At the RPBE level, a (10-10)-oriented Ga1 Hf3 N2 surface (space group P63/mmc, no. 194) (remark: on (10−10), next to Ga and Hf) shows a dissociative adsorption barrier of gas-phase N2 (RPBE) of 1.14 eV and a dissociative chemisorption energy of N2 with fragments on neighbouring sites at the RPBE level of -1.72 eV.
According to RPBE, the (010) surface of Hf3BN2 (space group Cmcm) (remark: on (010), next to Hf and N) has a dissociative adsorption barrier of gas-phase N2 (RPBE) of 3.33 eV, a DFT-RPBE N2 dissociation barrier relative to the adsorbed molecule of 3.53 eV, a RPBE energy of the N2 dissociation transition state relative to the gas-phase molecule and clean surface of 3.33 eV and a dissociative chemisorption energy of N2 with fragments on neighbouring sites at the RPBE level of 3.26 eV.
According to RPBE, a (211)-oriented As2 Ni4 Ti1 surface (space group P42/mnm, no. 136) (remark: on (211), nearest to Ni) has a dissociative adsorption barrier of gas-phase N2 (RPBE) of 1.56 eV, a DFT-RPBE N2 dissociation barrier relative to the adsorbed molecule of 2.00 eV and a RPBE energy of the N2 dissociation transition state relative to the gas-phase molecule and clean surface of 1.56 eV.
At the RPBE level, a (110)-oriented Mn3 Ti1 surface (space group Cm, no. 8) (remark: on the Ti2Mn side of (110), nearest to Mn) shows a dissociative adsorption barrier of gas-phase N2 (RPBE) of 0.07 eV.
According to RPBE, the (010) surface of Sr2NiGe3 (space group Fmmm) (remark: on (010), next to Ge, Ni and Sr) has a dissociative adsorption barrier of gas-phase N2 (RPBE) of 2.63 eV, a DFT-RPBE N2 dissociation barrier relative to the adsorbed molecule of 2.94 eV, a RPBE energy of the N2 dissociation transition state relative to the gas-phase molecule and clean surface of 2.626 eV and a dissociative chemisorption energy of N2 with fragments on neighbouring sites at the RPBE level of 1.36 eV.
According to RPBE, a (100)-oriented antiperovskite Ti3InN surface (remark: on the Ti2N side of (100), with the saddle 1.29 eV below the gas) has a dissociative adsorption barrier of gas-phase N2 (RPBE) of 0.00 eV.
According to RPBE, a (010)-oriented Ni1 Sc1 Zr2 surface (space group Cmcm, no. 63) (remark: on (010), with the saddle 2.16 eV below the gas) has a dissociative adsorption barrier of gas-phase N2 (RPBE) of 0.00 eV.
According to RPBE, a (001)-oriented C11b molybdenum disilicide surface (remark: on (001), next to Mo and Si) has a dissociative adsorption barrier of gas-phase N2 (RPBE) of 1.33 eV and a dissociative chemisorption energy of N2 with fragments on neighbouring sites at the RPBE level of -1.21 eV.
At the RPBE level, a (010)-oriented Ga2 Ni1 Y1 surface (space group Cmcm, no. 63) (remark: on (010), next to Ga and Y) shows a dissociative adsorption barrier of gas-phase N2 (RPBE) of 1.15 eV, a DFT-RPBE N2 dissociation barrier relative to the adsorbed molecule of 1.45 eV and a RPBE energy of the N2 dissociation transition state relative to the gas-phase molecule and clean surface of 1.15 eV.
At the RPBE level, a (110)-oriented β′-MgAg surface (remark: on (110), next to Ag and Mg) shows a dissociative adsorption barrier of gas-phase N2 (RPBE) of 3.18 eV, a dissociative chemisorption energy of N2 with fragments on neighbouring sites at the RPBE level of 1.80 eV and a RPBE energy of the N2 dissociation transition state relative to the gas-phase molecule and clean surface of 3.178 eV.
At the RPBE level, the (10-10) surface of Li2IrSi3 (space group P63/mmc) (remark: on (10−10), next to Li and Si) shows a dissociative adsorption barrier of gas-phase N2 (RPBE) of 2.37 eV.